{"formula": "PbYbBr4", "sg": "P2/m", "xc": "r²SCAN+rVV10", "b-axis electron effective mass [m₀]": 0.47, "electron effective mass along c [m₀]": 0.78, "me* along a [m₀]": 7.2}
{"formula": "monoclinic RuYCa2O6", "sg": "P21/c, No. 14", "xc": "r2SCAN", "electron effective mass at 9° from c* [m₀]": 0.82, "b-axis electron effective mass [m₀]": 1.4, "me* (9° from [100]) [m₀]": 1.6}
{"formula": "tetragonal V4InCuS8", "sg": "I-4m2, No. 119", "xc": "r2SCAN", "effective mass of electrons in the (001) plane [m₀]": 4.4, "electron effective mass along c [m₀]": 3.3}
{"formula": "K2TlYF6", "sg": "R3", "xc": "r2SCAN", "effective mass of electrons in the (001) plane [m₀]": 1.1, "electron effective mass along c [m₀]": 1.7}
{"formula": "monoclinic VTiAgO5", "sg": "C2/c, No. 15", "xc": "r2SCAN", "electron effective mass me* at 11° to [101] [m₀]": 0.67, "b-axis electron effective mass [m₀]": 1.3, "electron effective mass me* at 8° to [10−1] [m₀]": 1.9}
{"formula": "triclinic C21H14O2Se", "sg": "P1, No. 1", "xc": "r²SCAN+rVV10", "electron effective mass me* at 18° to [1−10] [m₀]": 7.8, "electron effective mass me* at 4° to [110] [m₀]": 10, "electron effective mass at 6° from c* [m₀]": 25}
{"formula": "orthorhombic AlAgTe2", "sg": "Pmn21, No. 31", "xc": "r²SCAN+rVV10", "me* along a [m₀]": 0.11, "electron effective mass along c [m₀]": 0.19, "b-axis electron effective mass [m₀]": 0.29}
{"formula": "monoclinic BiAsO4", "sg": "P21/c, No. 14", "xc": "r2SCAN", "me* (8° from [100]) [m₀]": 0.63, "b-axis electron effective mass [m₀]": 0.71, "electron effective mass at 8° from c* [m₀]": 0.87}
{"formula": "monoclinic Mo2NpLiO8", "sg": "C2, No. 5", "xc": "r2SCAN", "electron effective mass at 10° from c* [m₀]": 1.2, "me* (10° from [100]) [m₀]": 2.2}
{"formula": "orthorhombic VLuO4", "sg": "Cmcm, No. 63", "xc": "r2SCAN", "me* along a [m₀]": 0.97, "b-axis electron effective mass [m₀]": 1.6, "electron effective mass along c [m₀]": 2.5}
{"formula": "monoclinic Al2Se2BrCl", "sg": "Cm, No. 8", "xc": "r²SCAN+rVV10", "b-axis electron effective mass [m₀]": 0.16, "me* (2° from [001]) [m₀]": 1.3, "effective mass of electrons at an angle of 2° to the normal of the (100) plane [m₀]": 45}
{"formula": "monoclinic ZnCaKBr5", "sg": "C2/c, No. 15", "xc": "r²SCAN+rVV10", "b-axis electron effective mass [m₀]": 0.40, "electron effective mass me* at 3° to [101] [m₀]": 0.41, "electron effective mass me* at 8° to [10−1] [m₀]": 0.46}